Calculated properties

Mo$_5$Si$_3$ film grown by thermal ALD from sequential MoO$_2$Br$_2$ and Si$_3$H$_8$ exposures, in that order, on Si-terminated Mo$_5$Si$_3$(110), doses: 10 Pa for 2 s then 100 Pa for 10 s, with 5 s purges; a mean-field microkinetic model on optB88-vdW//rev-vdW-DF2 (worse than guessing on published processes) (remark: this model missed its lab check; some by-products' volatility is assumed; saturation is unsure, as dense layers rebuild the surface; no growth of Mo5Si3, with solid SiO2 favoured; that may be false, as this functional puts deposition too far uphill); net Mo atom uptake per ALD cycle at 100 °C: 0.00 atoms/nm²; net Si atom uptake per ALD cycle at 100 °C: 0.00 atoms/nm²; net Mo atom uptake per ALD cycle at 200 °C: 0.00 atoms/nm²; net Si atom uptake per ALD cycle at 200 °C: 0.00 atoms/nm²; net Mo atom uptake per ALD cycle at 300 °C: 0.00 atoms/nm²; net Si atom uptake per ALD cycle at 300 °C: 0.00 atoms/nm²
thermal ALD of MoSi2 on Si-terminated hexagonal MoSi2(10-11) from Mo(N(CH3)2)4, then Si2Cl6, then H2, doses: 10 Pa for 2 s then 100 Pa for 10 s then 100 Pa for 10 s, with 5 s purges; a mean-field microkinetic model on RPBE//rev-vdW-DF2 (worse than guessing on published processes) (remark: this model missed its lab check; growth from the precursor alone may be false; the model has no sink for the precursor's carbon, so any that stays limits growth; saturation is unsure, as dense layers rebuild the surface; no growth of MoSi2; that may be false, as this functional puts deposition too far uphill); net Mo atom uptake per ALD cycle at 100 °C: 0.00 atoms/nm²; net Si atom uptake per ALD cycle at 100 °C: 0.00 atoms/nm²; net Mo atom uptake per ALD cycle at 200 °C: 0.00 atoms/nm²; net Si atom uptake per ALD cycle at 200 °C: 0.00 atoms/nm²; net Mo atom uptake per ALD cycle at 300 °C: 0.00 atoms/nm²; net Si atom uptake per ALD cycle at 300 °C: 0.00 atoms/nm²